Simulation summary

Ag5In (P-62m); r²SCAN; ΔHf -0.04 eV/atom
rhombohedral CuGePAs (R3m, no. 160); HSE06 (remark: doubtful: it includes the strain energy of another functional's geometry); ΔHf 0.01 eV/atom
tetragonal YPt2NiB (P4/mmm, no. 123); r²SCAN+rVV10; ΔHf -0.67 eV/atom
monoclinic Mg2ScPd2 (C2/m, no. 12); r²SCAN; ΔHf -0.63 eV/atom
hexagonal CaGe2Si2 (P6_3/mmc, no. 194); LDA; ΔHf -0.16 eV/atom
PtPd6Cu (Fm-3m); optB86b-vdW; ΔHf -0.05 eV/atom
rhombohedral CdSnO3 (R3c, no. 161); LDA; ΔHf -1.81 eV/atom
Hg8S3SeTe4 (P3m1); LDA (remark: doubtful: it includes the strain energy of another functional's geometry); ΔHf -0.15 eV/atom
SrYInSnO6 (R3); r²SCAN; ΔHf -2.57 eV/atom
tetragonal MgAgCu2 (P4/mmm, no. 123); PET-OMat-S (machine-learned potential); ΔHf -0.05 eV/atom
BAl3N2As2 (P3m1); PBEsol; ΔHf 0.01 eV/atom
Ca2CdTeO6 (R3); PBEsol; ΔHf -2.01 eV/atom
rhombohedral In3Al2P2Sb3 (R3m, no. 160); LDA; ΔHf -0.18 eV/atom
rhombohedral LaY2Al9 (R-3m, no. 166); r²SCAN; ΔHf -0.45 eV/atom
cubic V6PtSi (Pm-3, no. 200); PET-OMAD-S (machine-learned potential); ΔHf -0.50 eV/atom
rhombohedral ScKSe2 (R3m, no. 160); PBEsol; ΔHf -1.51 eV/atom